PBEsol on HSE06 geometries run on tetragonal rutile stannic oxide, point defect Ca_Sn, charge -1, spin 1/2, about Cs symmetry, nucleus: Sn with 6 O at 2.06 to 2.08 Å, 3.58 Å from the atom with the most spin finished: net spin on the atom (in its Voronoi cell) = -0.001 electrons
r2SCAN+rVV10 run on a-GeSe2, reaction Ge-Se + HCl → Ge-Cl + H-Se of one molecule with one Ge-Se bond, at a typical Ge–Se–Ge linkage of 102°, breaking bond 2.36 Å, target Ge bonded to 4 Se, leaving Se to 2 Ge (remark: a learned potential made the glass) finished: calculated gap of the cell at Γ (before the molecule comes) = 1.29 eV, calculated gap of the cell at Γ (with the molecule beside it, before it reacts) = 1.31 eV, calculated gap of the cell at Γ (at the transition state) = 0.87 eV, calculated gap of the cell at Γ (in the product) = 1.33 eV
PBEsol run on Ru(0001) covered by a quarter monolayer of hcp-hollow O in a (2×2) structure, band of the rock of CH3 bonded to N (mixed with the antisymmetric N-C stretch of CH3 bonded to N; the 3rd highest in wavenumber of 3 such; 2 modes per cell) at the reacting site after the step SiMe3(NMe2) → SiMe3* + NMe2*, 1.0 nm² surface cell (remark: such values missed their lab check in r2SCAN+rVV10; the product may have lower forms) finished: harmonic wavenumber (intensity-weighted mean) = 1014 cm-1
RPBE//rev-vdW-DF2 run on reaction MoO2(acac)2* → MoO2(acac)* + acac* on Mo(321) precovered with 9.0 NH per nm², 1.67 nm² cell, acac: acetylacetonate (remark: the barrier may be far too high, as the path may not begin at the reactant's lowest pose; the surface itself rearranges; the layer rearranges into a higher form than its reference, and a lower one may exist; the search may have missed a lower arrangement of the layer; any barrier to entering the layer is left out; only an estimate, as no saddle converged) finished: energy of the transition state relative to the gas-phase reactant = 0.80 eV